Crystal; Symmetry; Method; γ_surf [J/m^2]
Ga₂Au₃Y (201̄) surface; C2/m, monoclinic; DFT-r2SCAN; 0.86
PuNi3-type Ni₃Y (0001) surface; -; DFT-r2SCAN; 1.65
V₄Bi₆SrO₂₀ (001) surface; P1̄, triclinic; DFT-r2SCAN; 0.46
hP12-WB₂ (202̄5) surface; P6₃/mmc, hexagonal; DFT-r2SCAN; 2.50